## amorphous In-Ga-Zn-O (In:Ga:Zn = 5:1:3), In atom (bonded to 5 O; 3.86 Å from the defect) at an O vacancy holding one H (charge -1; as H on metal; the missing O was bonded to 1 Ga and 2 Zn; nearest metals Zn at 2.0 Å, Zn at 2.0 Å, Ga at 2.1 Å, In at 2.6 Å and Ga at 3.3 Å)
DFT (r2SCAN) results
remark: not checked against measurements; a learned potential made the glass; metals trap two of the electrons, and in HSE06 such forms are almost never as stable as charge +1; without the cell's charged background, about 0.2 eV higher per unit of positive charge; with the core hole its sign may differ
ΔEB(In 1s, initial state) with respect to the pristine-film In average: -0.28 eV
initial-state In 1s core-level binding energy shift relative to the same atom in the defect-free structure: 0.09 eV

## amorphous InGaZnO₄ (a-InGaZnO₄), In atom (bonded to 6 O; 2.59 Å from the defect) at interstitial H (charge +1; as a hydroxyl; nearest metals Zn at 2.2 Å, In at 2.5 Å, In at 2.6 Å, Ga at 2.6 Å and In at 2.7 Å)
DFT (r2SCAN) results
remark: not checked against measurements; a learned potential made the glass; without the cell's charged background, about 0.2 eV higher per unit of positive charge; with the core hole its sign may differ
ΔEB(In 1s, initial state) with respect to the pristine-film In average: -0.17 eV
initial-state In 1s core-level binding energy shift relative to the same atom in the defect-free structure: 0.42 eV

## amorphous In-Ga-Zn oxide (In:Ga:Zn = 2:1:1), In atom (bonded to 5 O; 3.02 Å from the defect) at interstitial H (charge +1; as a hydroxyl; nearest metals Ga at 2.5 Å, Zn at 2.6 Å, In at 2.7 Å, Zn at 2.8 Å and In at 3.0 Å)
DFT (r2SCAN) results
remark: not checked against measurements; a learned potential made the glass; includes a lasting rearrangement of the glass; without the cell's charged background, about 0.2 eV higher per unit of positive charge; with the core hole its sign may differ
ΔEB(In 1s, initial state) with respect to the pristine-film In average: 0.16 eV
initial-state In 1s core-level binding energy shift relative to the same atom in the defect-free structure: 0.42 eV

## amorphous In-Ga-Zn-O (In:Ga:Zn = 10:1:1), In atom (with a share of the trapped electrons; neighbours O at 2.12, 2.14, 2.15 and 2.21 Å; nearest metal In at 2.90 Å; 1.83 Å from the defect) at an O vacancy (charge 0; the missing O was bonded to 2 In and 1 Ga; nearest metals In at 1.7 Å, In at 1.8 Å, Ga at 2.2 Å, In at 3.6 Å and Zn at 3.8 Å)
DFT (r2SCAN) results
remark: not checked against measurements; a learned potential made the glass; it may ionize in a larger cell; with the core hole its sign may differ
ΔEB(In 1s, initial state) with respect to the pristine-film In average: 0.21 eV
initial-state In 1s core-level binding energy shift relative to the same atom in the defect-free structure: 0.22 eV

## indium zinc oxide (amorphous, 1 In per 1 Zn), In atom (bonded to 5 O; to 6 O without the defect; 2.61 Å from the defect) at an O vacancy (charge 0; the missing O was bonded to 2 In and 3 Zn; nearest metals Zn at 1.7 Å, In at 2.0 Å, Zn at 2.2 Å, Zn at 2.6 Å and In at 2.6 Å)
DFT (r2SCAN) results
remark: not checked against measurements; a learned potential made the glass; with the core hole its sign may differ
ΔEB(In 1s, initial state) with respect to the pristine-film In average: -0.05 eV
initial-state In 1s core-level binding energy shift relative to the same atom in the defect-free structure: 0.29 eV

## indium zinc oxide (amorphous, 5 In per 1 Zn), In atom (bonded to 5 O; 3.98 Å from the defect) at interstitial H (charge -1; as H on metal; nearest metals In at 1.9 Å, In at 1.9 Å, Zn at 2.8 Å, Zn at 2.9 Å and In at 3.1 Å)
DFT (r2SCAN) results
remark: not checked against measurements; a learned potential made the glass; usually not the lowest form at this charge; includes a lasting rearrangement of the glass; without the cell's charged background, about 0.2 eV higher per unit of positive charge; with the core hole its sign may differ
ΔEB(In 1s, initial state) with respect to the pristine-film In average: -0.29 eV
initial-state In 1s core-level binding energy shift relative to the same atom in the defect-free structure: 0.06 eV

## amorphous In-Ga-Zn-O (In:Ga:Zn = 1:3:2), In atom (bonded to 5 O; 3.14 Å from the defect) at interstitial H (charge -1; as a hydroxyl; nearest metals Ga at 2.4 Å, Zn at 2.7 Å, Ga at 2.9 Å, In at 3.1 Å and In at 3.2 Å)
DFT (r2SCAN) results
remark: not checked against measurements; a learned potential made the glass; metals trap two of the electrons, and in HSE06 such forms are almost never as stable as charge +1; includes a lasting rearrangement of the glass; without the cell's charged background, about 0.2 eV higher per unit of positive charge; with the core hole its sign may differ
ΔEB(In 1s, initial state) with respect to the pristine-film In average: 0.36 eV
initial-state In 1s core-level binding energy shift relative to the same atom in the defect-free structure: 0.13 eV

## indium zinc oxide (amorphous, 1 In per 2 Zn), In atom (bonded to 5 O; 3.27 Å from the defect) at an O vacancy holding one H (charge -1; as H on metal; the missing O was bonded to 4 In; nearest metals In at 1.9 Å, In at 2.2 Å, In at 2.3 Å, In at 2.7 Å and Zn at 2.9 Å)
DFT (r2SCAN) results
remark: not checked against measurements; a learned potential made the glass; it may ionize in a larger cell; metals trap two of the electrons, and in HSE06 such forms are almost never as stable as charge +1; without the cell's charged background, about 0.2 eV higher per unit of positive charge; with the core hole its sign may differ
ΔEB(In 1s, initial state) with respect to the pristine-film In average: 0.28 eV
initial-state In 1s core-level binding energy shift relative to the same atom in the defect-free structure: 0.02 eV

## amorphous In-Ga-Zn-O (In:Ga:Zn = 2:1:2), In atom (bonded to 4 O; 3.50 Å from the defect) at interstitial H (charge +1; as a hydroxyl; nearest metals Zn at 2.4 Å, Zn at 2.5 Å, In at 2.8 Å, Ga at 3.0 Å and In at 3.1 Å)
DFT (r2SCAN) results
remark: not checked against measurements; a learned potential made the glass; without the cell's charged background, about 0.2 eV higher per unit of positive charge; with the core hole its sign may differ
ΔEB(In 1s, initial state) with respect to the pristine-film In average: 0.24 eV
initial-state In 1s core-level binding energy shift relative to the same atom in the defect-free structure: 0.08 eV

## amorphous In2O3, In atom (with a share of the trapped electrons; neighbours O at 2.07, 2.12, 2.17 and 2.50 Å; nearest metal In at 2.89 Å; 1.9 Å from the defect) at an O vacancy holding one H (charge -1; as H on metal; the missing O was bonded to 3 In; nearest metals In at 1.4 Å, In at 1.9 Å, In at 2.3 Å, In at 3.1 Å and In at 3.8 Å)
DFT (r2SCAN) results
remark: not checked against measurements; a learned potential made the glass; metals trap two of the electrons, and in HSE06 such forms are almost never as stable as charge +1; without the cell's charged background, about 0.2 eV higher per unit of positive charge; with the core hole its sign may differ
ΔEB(In 1s, initial state) with respect to the pristine-film In average: 0.17 eV
initial-state In 1s core-level binding energy shift relative to the same atom in the defect-free structure: 0.40 eV

## amorphous In-Ga-Zn-O (In:Ga:Zn = 3:1:2), In atom (neighbours O at 2.03, 2.08, 2.10, 2.16 and 2.49 Å; nearest metal Zn at 3.25 Å), defect-free, quenched sample 3
DFT (r2SCAN) results
remark: not checked against measurements; a learned potential made the glass
ΔEB(In 1s, initial state) with respect to the pristine-film In average: -0.15 eV

## amorphous In-Ga-Zn oxide (In:Ga:Zn = 1:4:1), In atom (bonded to 6 O; 2.23 Å from the defect) at an O vacancy (charge 0; the missing O was bonded to 1 In and 2 Ga; nearest metals Ga at 1.3 Å, Ga at 1.6 Å, In at 2.2 Å, In at 3.4 Å and Ga at 3.4 Å)
DFT (r2SCAN) results
remark: not checked against measurements; a learned potential made the glass; with the core hole its sign may differ
ΔEB(In 1s, initial state) with respect to the pristine-film In average: 0.02 eV
initial-state In 1s core-level binding energy shift relative to the same atom in the defect-free structure: 0.34 eV